Simulation summary

crystal, symmetry, functional, formation energy [eV per atom]
ScZr2Te4, C2/m, r²SCAN+rVV10, -1.20